DFT results

Crystal & Symmetry & Case & Functional & Remark & Result & observed \\
\hline
Ag & - & (111) surface, 11.7 Å film & EAM (force field) & - & surface energy 0.62 J/m2 & Ag (Fm-3m): mean surface energy = 1.14 J/m² (crystal-vapor) \\
Ba2TiSnO6 & Fm-3m & - & PBEsol & - & energy of mixing from BaTiO3 and BaSnO3 in the R3m structure -6.990 meV/atom & - \\
monoclinic MgSiO3 & C2/m & (100) surface, 5.2 Å film & PBE & - & theoretical band gap 2.97 eV & bulk MgSiO3 (enstatite, Pbca): band gap = 8.8 eV (300 K, normal-incidence specular reflectance) \\
hexagonal CoCu & P-6m2 & - & PBEsol & - & elastic constant C11 326.4 GPa; elastic constant C12 178.5 GPa; elastic constant C13 104.3 GPa; elastic constant C33 334.9 GPa; elastic constant C44 53.75 GPa & - \\
hexagonal GeC & P63/mmc & - & HSE06 & - & theoretical band gap 1.00 eV & - \\
CrMnB8 & C2/m & (100) surface, 8.1 Å film & r2SCAN+rVV10 & doubtful: it includes the strain energy of another functional's geometry & surface energy 4.26 J/m2 & - \\
tetragonal AlPS4 & I-4 & germanium at the phosphorus position (GeP), 20% Ge & PBEsol+D3(BJ) & doubtful: the moment doesn't fit the electron count, so bands are partly filled on this k-mesh & net spin moment of the cell 0.674 μB; largest spin moment on one atom 0.049 μB & - \\
monoclinic ordered Al0.25Ga0.75Te0.375Se0.375S0.25 & Pm & - & r2SCAN+D3(BJ) & - & mean distance from Ga to its 4 nearest neighbours 2.491 Å; mean distance from Al to its 4 nearest neighbours 2.505 Å & - \\
orthorhombic Co2NiSi6 & Immm & (100) surface, 5.7 Å film & PBE & - & work function 4.87 eV & - \\
Ge2SbAlTe5 & P3m1 & - & PBE & - & theoretical gap between filled and empty levels 0.000 eV & - \\
orthorhombic Na2ZnSe2 & Ibam & nitrogen at the selenium position (NSe), 12.5% N & HSE06@PBE & - & theoretical gap between filled and empty levels 1.612 eV; net spin moment of the cell 1 μB; largest spin moment on one atom 0.262 μB & - \\
defect chalcopyrite ZnGa2Te4 & - & - & rSCAN & - & theoretical band gap 1.47 eV & band gap = 1.35 eV (defect chalcopyrite, 298 K) \\